Simulation summary

PBE predicts that CuPt-ordered In₀.₅Ga₀.₅As (R3m, rhombohedral) (biaxially strained by -1.5% in the (0001) plane) (remark: without LO-TO splitting) has a highest optical phonon frequency at Γ of 237 1/cm.
PET-OMat-S+D3(BJ) (machine-learned potential) predicts that ZnHgI4 (P-4m2) (-2.4% biaxial strain in the (001) plane) (remark: without LO-TO splitting) has a highest optical phonon frequency at Γ of 205 1/cm.
PBE+D4 gives GaBP2 (R3m) (remark: without LO-TO splitting) a highest optical phonon frequency at Γ of 733 1/cm.
PET-OMat-S (machine-learned potential) predicts that NaLiFe₂F₆ (Amm2, orthorhombic) (remark: doubtful: it relaxed to a cell whose proportions differ from the given one's by over 8%; without LO-TO splitting) has a highest optical phonon frequency at Γ of 424 1/cm.
PET-OMAD-S+D3(BJ) (machine-learned potential) predicts that Ga2AlAs3 (P3m1) (remark: without LO-TO splitting) has a highest optical phonon frequency at Γ of 370 1/cm.
MACE-MPA-0 (machine-learned potential) gives KCaSnNbO₆ (F-43m, cubic) (remark: without LO-TO splitting) a highest optical phonon frequency at Γ of 824 1/cm.
SevenNet-l3i5 (machine-learned potential) predicts that rock-salt VN (remark: without LO-TO splitting) has a highest optical phonon frequency at Γ of 111 1/cm.
PBE predicts that ScAlO₃ (R32, rhombohedral) (remark: without LO-TO splitting) has a highest optical phonon frequency at Γ of 659 1/cm.
rev-vdW-DF2 predicts that WMoS2Te2 (P-6m2) (remark: without LO-TO splitting) has a highest optical phonon frequency at Γ of 400 1/cm.
PET-OMAD-S (machine-learned potential) gives CaCdO₂ (P4/mmm, tetragonal) (remark: without LO-TO splitting) a highest optical phonon frequency at Γ of 396 1/cm.
MACE-MPA-0 (machine-learned potential) gives CoPt (Pm-3m, cubic) (remark: without LO-TO splitting) a highest optical phonon frequency at Γ of 173 1/cm.
PET-OMAD-S (machine-learned potential) predicts that VNbCB (R3m, rhombohedral) (remark: without LO-TO splitting) has a highest optical phonon frequency at Γ of 699 1/cm.
PBE predicts that InAl3As4 (P-43m) (remark: without LO-TO splitting) has a highest optical phonon frequency at Γ of 351 1/cm.
GFN1-xTB (tight binding) gives In₅GaNAs₅ (P3m1, trigonal) (remark: without LO-TO splitting) a highest optical phonon frequency at Γ of 437 1/cm.
PBE gives Cd₂ZnSeTe₂ (P3m1, trigonal) (remark: without LO-TO splitting) a highest optical phonon frequency at Γ of 185 1/cm.
PBE gives NaZnAs (P4/nmm, tetragonal) (remark: without LO-TO splitting) a highest optical phonon frequency at Γ of 217 1/cm.
PET-OMAD-S (machine-learned potential) gives ordered AlAs₀.₅Sb₀.₅ (P3m1, trigonal) (biaxially strained by -2% in the (0001) plane) (remark: without LO-TO splitting) a highest optical phonon frequency at Γ of 354 1/cm.
optB88-vdW predicts that LiAgCl₂ (R-3m, rhombohedral) (-1.6% uniaxial strain parallel to [1-100]) (remark: without LO-TO splitting) has a highest optical phonon frequency at Γ of 299 1/cm.
LDA predicts that ZrMo₂N₃ (P6₃22, hexagonal) (remark: without LO-TO splitting) has a highest optical phonon frequency at Γ of 599 1/cm.
PET-OMat-S (machine-learned potential) predicts that LiWO₃ (Pm-3m, cubic) (remark: without LO-TO splitting) has a highest optical phonon frequency at Γ of 664 1/cm.
MACE-MPA-0 (machine-learned potential) predicts that delta′-NbN (P63/mmc) (-0.8% biaxial strain in the (0001) plane) (remark: without LO-TO splitting) has a highest optical phonon frequency at Γ of 611 1/cm.
SevenNet-0 (machine-learned potential) predicts that LiAuGa₂ (Fm-3m, cubic) (remark: without LO-TO splitting) has a highest optical phonon frequency at Γ of 244 1/cm.
r2SCAN gives CTa₂ (P-3m1, trigonal) (constrained to the CV₂ lattice) (remark: without LO-TO splitting) a highest optical phonon frequency at Γ of 874 1/cm.
SevenNet-0 (machine-learned potential) gives La2PbSnO6 (R-3) (remark: without LO-TO splitting) a highest optical phonon frequency at Γ of 567 1/cm.
PET-OMat-S (machine-learned potential) gives Fe₂PtPd₉ (P4/mmm, tetragonal) (remark: without LO-TO splitting) a highest optical phonon frequency at Γ of 211 1/cm.
MACE-MPA-0 (machine-learned potential) gives FeGe₂ (P4/mmm, tetragonal) (remark: without LO-TO splitting) a highest optical phonon frequency at Γ of 228 1/cm.
PBEsol predicts that BaPbSn2O6 (Cm) (remark: doubtful: it relaxed to a cell whose proportions differ from the given one's by over 8%; without LO-TO splitting) has a highest optical phonon frequency at Γ of 690 1/cm.
MACE-MPA-0 (machine-learned potential) gives Ti₄IrPd₃ (P4/mmm, tetragonal) (remark: without LO-TO splitting) a highest optical phonon frequency at Γ of 255 1/cm.
SevenNet-0 (machine-learned potential) gives BiSc₆InN₈ (C2/m, monoclinic) (remark: without LO-TO splitting) a highest optical phonon frequency at Γ of 563 1/cm.
PET-OMAD-S (machine-learned potential) predicts that ZrAlC₂ (P4/mmm, tetragonal) (remark: without LO-TO splitting) has a highest optical phonon frequency at Γ of 678 1/cm.
SevenNet-0 (machine-learned potential) predicts that ordered AlP₀.₂₅As₀.₇₅ (Amm2, orthorhombic) (remark: without LO-TO splitting) has a highest optical phonon frequency at Γ of 372 1/cm.
SevenNet-l3i5 (machine-learned potential) gives ordered ZnSe₀.₅Te₀.₅ (P3m1, trigonal) (+3% uniaxial strain parallel to [0001]) (remark: without LO-TO splitting) a highest optical phonon frequency at Γ of 181 1/cm.